Calculated properties

Compound; Symmetry; System; Theory; Remark; Result
In₈TeS₃Se₄; P3m1; +2% uniaxial strain along [1-100], other dimensions held; PBE+D3(BJ); -; "strain energy per atom 2.183 meV atom⁻¹; σ (uniaxial, tension positive) 1.227 GPa"
TiAsCl; P3m1; +3% biaxial strain in the (0001) plane; r2SCAN+rVV10; -; "strain energy per atom 13.63 meV atom⁻¹; average in-plane stress (tensile positive) 3.351 GPa"
Ti5Nb; Pmmm; +2.4% biaxial strain in the (010) plane; PET-MAD-S 1.6 (machine-learned potential); -; "strain energy per atom 7.324 meV atom⁻¹; average in-plane stress (tensile positive) 2.864 GPa"
SnSiS₂Se₂; -; freestanding sheet, +1.5% biaxial strain in its plane; DFT-LDA; -; "strain energy per atom 5.470 meV atom⁻¹; mean in-plane stress (σ_xx + σ_yy)/2 (negative in compression) 1.535 N/m"
Si₂CO₆; C2; -1% biaxial strain in the (001) plane; PET-OMat-S (machine-learned potential); -; "strain energy per atom 1.103 meV atom⁻¹; average in-plane stress (tensile positive) -1.664 GPa"
WMoN₂; P3m1; +1.5% biaxial strain in the (0001) plane; DFT-LDA; doubtful; strain energy per atom 10.28 meV atom⁻¹
Sb2SeTe2; -; sheet, +1% biaxial strain in its plane; SevenNet-l3i5 (machine-learned potential); -; "strain energy per atom 1.067 meV atom⁻¹; mean in-plane stress (σ_xx + σ_yy)/2 (negative in compression) 0.544 N/m"
AlBNAs; P6̄m2; -1% uniaxial strain along [11-20]; PET-OMat-S+D3(BJ) (machine-learned potential); -; "strain energy per atom 1.556 meV atom⁻¹; σ (uniaxial, tension positive) -3.360 GPa"
Si₄C; Cm; +1% biaxial strain in the (0001) plane, other dimensions held; PET-OMAD-S (machine-learned potential); -; "strain energy per atom 2.270 meV atom⁻¹; average in-plane stress (tensile positive) 2.239 GPa"
CdZnSe2; R3m; +1% biaxial strain in the (0001) plane; DFT (PBEsol); -; "strain energy per atom 1.342 meV atom⁻¹; average in-plane stress (tensile positive) 1.013 GPa"
Zn₇S₄Se₃; R3m; +1.6% biaxial strain in the (0001) plane, other dimensions held; MACE-MPA-0 (machine-learned potential); -; "strain energy per atom 5.035 meV atom⁻¹; average in-plane stress (tensile positive) 2.229 GPa"
WMoS₃Se; Cm; +4.5% shear strain between [001] and [010]; PBE+D3(BJ); -; "strain energy per atom 10.09 meV atom⁻¹; σ_shear 3.991 GPa"
Al3PAs2; I-4m2; +1.5% uniaxial strain along [100]; GFN1-xTB (tight binding); -; "strain energy per atom 1.264 meV atom⁻¹; σ (uniaxial, tension positive) 1.232 GPa"
LaY₃N₄; Cmmm; -1% biaxial strain in the (001) plane; DFT (PBEsol); -; "strain energy per atom 3.355 meV atom⁻¹; average in-plane stress (tensile positive) -3.501 GPa"
Ge₇Si₉; Pm; -2.4% biaxial strain in the (010) plane; PET-OMat-S (machine-learned potential); -; "strain energy per atom 13.61 meV atom⁻¹; average in-plane stress (tensile positive) -4.235 GPa"
rock salt KF; -; -1% uniaxial strain along [001]; DFT (PBEsol); -; "strain energy per atom 0.572 meV atom⁻¹; σ (uniaxial, tension positive) -0.716 GPa"